Computed values

* one H2 molecule on free-standing monolayer h-BN with a divacancy, dissociated and chemisorbed: r²SCAN+rVV10 (remark: bonds of the sheet break open; one such state, which may not be the lowest) largest displacement of an atom of the sheet 0.38 Å, net spin moment 0.00 μB
* one CH4 molecule on freestanding N-doped porous graphene (pore of one missing six-atom ring, 6 substitutional N atoms at the rim), at the transition state for passing through: r²SCAN+rVV10 (remark: the molecule can also react with the sheet) largest displacement of an atom of the sheet 0.08 Å, deformation energy of the sheet 0.08 eV, net spin moment 0.00 μB
* one He atom on free-standing monolayer h-BN with a ten-atom hole (two fused rings) whose 8 rim atoms each carry one H, the relaxed defect's two sides differ, and one is called the upper, in its physisorption well on the upper side: r²SCAN+rVV10 largest displacement of an atom of the sheet 0.20 Å, net spin moment 0.00 μB
* one HF molecule on free-standing monolayer 1H-WSe2 with two Se vacancies, one in each face and as close as they can be, in its physisorption well: r²SCAN+rVV10 (remark: the molecule can also react with the sheet) largest displacement of an atom of the sheet 0.01 Å, net spin moment 0.00 μB